PBE0-D3(BJ)//ωB97X-D3(BJ) gives the gas-phase dissociative electron attachment e⁻ + Ti(NEt2)2 → Ti(NEt2)⁻ + NEt2 (remark: not checked against measurements) a thermochemical threshold energy at 0 K of 2.90 eV.